DFT results

| formula | space group | system | method | average electron effective mass [m_0] |
|---|---|---|---|---|
| PbI2 | #62 | - | DFT-PBEsol | 0.35 |
| ZrS3 | #11 | - | DFT-r2SCAN | 0.75 |
| scheelite-type SrMoO4 | - | 8 GPa | DFT-PBEsol | 2.59 |
| LaTaO4 | #36 | - | DFT-r2SCAN | 1.51 |